compound & symmetry & system & functional & ω at 50% κ$_{ph}$ accumulation [1/cm] & ω at 90% κ$_{ph}$ accumulation [1/cm] \\
\hline
In$_2$AlAsSe$_3$ & Cm & 300 K & r2SCAN+rVV10 & 38 & 85 \\
CsTiBr3 & C2/m & at 300 K & r2SCAN+U+rVV10 & 51 & 207 \\
Ag2Mg2TeO6 & C2/m & at 300 K & r2SCAN & 49 & 163 \\
ordered CuAlTe$_{1.5}$Se$_{0.5}$ & C2 & 600 K & r2SCAN+rVV10 & 33 & 74 \\
CaH2P4O12 & P21/c & at 300 K & r2SCAN & 48 & 395 \\
Na$_4$Ga$_3$Si$_3$O$_{12}$Cl & P$\bar{4}$3n & 300 K & r2SCAN & 39 & 74 \\
AgCrZrS$_4$ & Imma & 300 K & r2SCAN & 39 & 146 \\
NiMnSc$_2$O$_6$ & P2$_1$/c & 600 K & r2SCAN+U & 80 & 332 \\
Cu$_2$MgSnSe$_4$ & P$\bar{4}$2m & 300 K & r2SCAN & 31 & 69 \\
CdGe$_2$O$_5$ & P$\bar{1}$ & 600 K & r2SCAN & 65 & 350 \\
Ca$_6$Se$_5$S & C2/m & 600 K & r2SCAN+rVV10 & 63 & 123 \\
VO(OH)$_2$ & C2/c & 600 K & r2SCAN+U+rVV10 & 115 & 400 \\
M'-fergusonite ErTaO$_4$ & - & 300 K & r2SCAN & 66 & 298 \\
phenacite-type Zn$_2$GeO$_4$ & - & 600 K & r2SCAN & 49 & 118 \\
YSc$_2$N$_3$ & P$\bar{3}$m1 & 600 K & r2SCAN & 119 & 372 \\
ordered AlSb$_{0.25}$As$_{0.75}$ & P$\bar{4}$3m & 600 K & r2SCAN+rVV10 & 62 & 115 \\
6H-ZnS & - & 600 K & r2SCAN & 48 & 109 \\
Sc$_2$TeO$_6$ & P321 & 600 K & r2SCAN & 64 & 157 \\
Hf(SeO$_3$)$_2$ & R3 & 300 K & r2SCAN+rVV10 & 47 & 198 \\
SrCaZnBi$_2$ & Cmc2$_1$ & 300 K & r2SCAN+rVV10 & 32 & 121 \\
chalcopyrite AgInS$_2$ & - & 300 K & r2SCAN & 25 & 88 \\
SrSnSiO$_5$ & C2/c & 300 K & r2SCAN & 82 & 274 \\
Rb$_2$SnSbH & P2$_1$/m & 300 K & r2SCAN+rVV10 & 29 & 64 \\
CaSnSe$_3$ & R$\bar{3}$ & 600 K & r2SCAN+rVV10 & 36 & 111 \\
MnZrF6 & R-3 & at 300 K & r2SCAN+U & 66 & 253 \\
BaSi$_2$O$_5$ & Pnma & 300 K & r2SCAN & 76 & 474 \\
BeGeAsP & Cc & at 300 K & r2SCAN & 66 & 128 \\
Tl2CdSnS4 & I-42m & at 300 K & r2SCAN+rVV10 & 79 & 143 \\
ordered Mg$_{0.4}$Zn$_{0.6}$Se$_{0.2}$S$_{0.8}$ & I$\bar{4}$m2 & 600 K & r2SCAN & 54 & 109 \\
KBa$_4$Bi$_3$O & I4/mcm & 300 K & r2SCAN+rVV10 & 24 & 87 \\
Sr$_4$OBr$_6$ & P6$_3$mc & 600 K & r2SCAN+rVV10 & 28 & 103 \\
BaCuP$_2$O$_7$ & P$\bar{1}$ & 600 K & r2SCAN & 57 & 518 \\